First-principles data

According to DFT (r2SCAN), Co₇Pt₃Fe₂ in C2/m has a calculated band gap Eg of 0.00 eV.

According to vdW-DF-cx, Ag3BiSe4 in I-42m has a density of electronic states g(E) within roughly 0.2 eV on either side of the Fermi level of 0.567 states/eV per atom.

According to DFT (r2SCAN), TlAuI₄ in C2/m has a volume of 41.9 A^3/atom.

According to DFT (r2SCAN), ordered Cd₀.₂Hg₀.₈Se₀.₆S₀.₂Te₀.₂ in C222₁ (-1% (010) biaxial strain) has a d_max from Te to its first coordination shell of 2.809 angstrom and a relative change in the (010) interplanar spacing of 1.507 %.